Task: estimate the HSE06 result for neutral interstitial Bi (Bi_{i}) in Mg2RhBiO6 (No. 146) (40-atom cell) (remark: doubtful: a missing or small moment may come from starting with too little spin, or none).
Answer: computed gap between filled and empty levels 0.000 eV

Q: What does SOGGA give for La at the Ba position (LaBa) in Ba3Sr3As4P2 (No. 189) (1 in 9)?
A: The computed gap between filled and empty levels is 0.000 eV.

Q: What does r2SCAN give for a neutral Si antisite on the Se site (SiSe) (4-fold site) in ordered Zr0.5Ti0.5SiSe (No. 99) (24-atom cell)?
A: The computed gap between filled and empty levels is 0.000 eV.

Task: estimate the r2SCAN result for a neutral missing Pd atom (VPd) in Hf3Pd4Bi2Sb2 (No. 42) (33-atom cell).
Answer: computed gap between filled and empty levels 0.163 eV

Q: What does LAK give for a neutral missing Se atom (VSe) (site 1 of 3) in ordered MoSe1.5Te0.5 (No. 156) (24-atom cell)?
A: The computed gap between filled and empty levels is 0.135 eV.

Task: estimate the HISS result for CaRu2O6 (No. 162).
Answer: computed gap between filled and empty levels 0.024 eV

Task: estimate the LDA result for a neutral Sn interstitial in TiSn3S8 (R-3m) (24-atom cell).
Answer: computed gap between filled and empty levels 0.000 eV

Q: What does HSE06 give for a neutral Cu antisite on the In site (CuIn) in GdCu4In (No. 216) (24-atom cell)?
A: The computed gap between filled and empty levels is 0.000 eV.

Task: estimate the HSE06 result for Co at the As position (CoAs) (8-fold site) in niobium diarsenide (NbAs2) (No. 12) (1 in 24).
Answer: computed gap between filled and empty levels 0.034 eV

Task: estimate the revPBE0 result for Re at the Zn position (ReZn) in ilmenite-type zinc metastannate (1 in 8).
Answer: computed gap between filled and empty levels 2.031 eV and net spin moment of the cell 3 μB

Q: What does r2SCAN give for Hg7ZnAsTe7 (Cm) (far pair)?
A: The computed gap between filled and empty levels is 0.000 eV.

Q: What does LC-ωPBE give for Li at the Cu position (LiCu) (site 2 of 2) in copper(II) tantalate (CuTa2O6) (No. 71) (1 in 4)?
A: The computed gap between filled and empty levels is 6.611 eV, the net spin moment of the cell is 2 μB and the largest spin moment on one atom is 0.755 μB.

Task: estimate the r2SCAN result for Mo at the Sn position (MoSn) in Ruddlesden-Popper barium orthostannate (No. 139) (1 in 5) (remark: doubtful: the run may have ended in a false, metastable or unconverged electronic or spin state).
Answer: computed gap between filled and empty levels 0.000 eV

Task: estimate the DD-r2SCANH result for a neutral Cl interstitial in Rb2PdF2Cl2 (Pmm2) (28-atom cell).
Answer: computed gap between filled and empty levels 2.963 eV, net spin moment of the cell 1 μB and largest spin moment on one atom 0.855 μB

Q: What does HSE06 give for neutral interstitial Sn (Sn_{i}) in SnGe7Si4 (No. 6) (24-atom cell)?
A: The computed gap between filled and empty levels is 0.000 eV.

Task: estimate the HSE06+D3(BJ) result for Bi at the Te position (BiTe) (site 1 of 4) in ordered In0.25Al0.75Te (No. 186) (1 in 24).
Answer: computed gap between filled and empty levels 0.000 eV

Q: What does r2SCANh give for In7N2PAs4 (No. 44)?
A: The computed gap between filled and empty levels is 0.051 eV.

Q: What does HSE06 give for Pb substituting for In in YTl2InBr6 (R3) (1 in 4)?
A: The computed gap between filled and empty levels is 1.496 eV, the net spin moment of the cell is 1 μB and the largest spin moment on one atom is 0.292 μB.

Task: estimate the vdW-DF3-opt2 result for Ge at the In position (GeIn) (site 4 of 5) in ordered In0.875Ga0.125P0.75Sb0.25 (No. 8) (1 in 14).
Answer: computed gap between filled and empty levels 0.000 eV

Task: estimate the HSE06 result for In at the Hg position (InHg) (next to 1 Se and 3 Te) in ordered Cd0.25Hg0.75Se0.25Te0.75 (No. 38) (1 in 12).
Answer: computed gap between filled and empty levels 0.000 eV

Q: What does TPSS give for a neutral missing Ba atom (VBa) in BaAgInP2 (No. 12) (30-atom cell)?
A: The computed gap between filled and empty levels is 0.000 eV.

Q: What does HSE06 give for a neutral P-on-In antisite (next to 4 As) in In8PAs6Sb (Fmm2) (32-atom cell)?
A: The computed gap between filled and empty levels is 0.165 eV, the net spin moment of the cell is 0.000 μB and the largest spin moment on one atom is 0.000 μB.

Q: What does r2SCAN+D3(BJ) give for Sb at the Sn position (SbSn) in Hf3Sn2S2Se8 (No. 164) (1 in 6)?
A: The computed gap between filled and empty levels is 0.000 eV.

Task: estimate the rVV10 result for P at the Se position (PSe) (site 6 of 6) in ordered In0.25Ga0.75Te0.25Se0.75 (No. 1) (1 in 12) (remark: doubtful: the moment doesn't fit the electron count, so bands are partly filled on this k-mesh).
Answer: computed gap between filled and empty levels 0.000 eV

Q: What does r2SCAN give for a neutral missing Si atom (VSi) (site 5 of 5) in SnSi11 (No. 157) (36-atom cell)?
A: The computed gap between filled and empty levels is 0.000 eV.

Task: estimate the HSE06 result for a neutral missing Bi atom (VBi) in Ba2CuBiO6 (No. 139) (40-atom cell).
Answer: computed gap between filled and empty levels 0.038 eV and largest spin moment on one atom 0.742 μB

Task: estimate the DSH result for FrTlCl3 (No. 148).
Answer: computed gap between filled and empty levels 2.404 eV

Q: What does optB86b-vdW give for Ag2ZnSnS3Te (No. 1)?
A: The computed gap between filled and empty levels is 0.043 eV.

Q: What does PBEsol give for P at the O position (PO) (site 1 of 2) in Pb2SeO4F2 (No. 15) (1 in 16)?
A: The computed gap between filled and empty levels is 0.881 eV.

Q: What does r2SCAN+rVV10 give for Li at the Ge position (LiGe) in thortveitite-type indium germanate (1 in 6)?
A: The computed gap between filled and empty levels is 0.682 eV.

Q: What does LDA give for a neutral missing Ga atom (VGa) (site 2 of 3) in ordered In0.5Ga0.375Al0.125P (No. 6) (32-atom cell)?
A: The computed gap between filled and empty levels is 0.000 eV.

Q: What does DSH give for Cr substituting for Ta in β-TaNO (P21/c) (1 in 8)?
A: The computed gap between filled and empty levels is 0.493 eV, the net spin moment of the cell is 1 μB and the largest spin moment on one atom is 2.067 μB.